Computed values

crystal, case, theory, remark, initial-state O 1s binding-energy shift (relative to its element's mean in the defect-free film) [eV], initial-state O 1s binding-energy shift (relative to the same atom without the defect) [eV]
amorphous ternary oxide containing indium and gallium in a mole ratio of 1 to 5, "O atom (bonded to 3 Ga; 3.85 Å from the defect) at interstitial H (charge -1; as a hydroxyl; nearest metals Ga at 2.3 Å, Ga at 2.7 Å, Ga at 2.7 Å, Ga at 2.7 Å and In at 2.8 Å)", r2SCAN, "not checked against measurements; a learned potential made the glass; metals trap two of the electrons, and in HSE06 such forms are almost never as stable as charge +1; includes a lasting rearrangement of the glass; without the cell's charged background, about 0.2 eV higher per unit of positive charge; with the core hole its sign may differ", -0.33, 0.00
amorphous Ga2O3, "O atom (bonded to 3 Ga; 3.43 Å from the defect) at an O vacancy (charge +2; the missing O was bonded to 3 Ga; nearest metals Ga at 1.8 Å, Ga at 2.5 Å, Ga at 2.5 Å, Ga at 2.5 Å and Ga at 3.1 Å)", r2SCAN, "not checked against measurements; a learned potential made the glass; includes a lasting rearrangement of the glass; without the cell's charged background, about 0.2 eV higher per unit of positive charge; with the core hole its sign may differ", 0.36, 0.14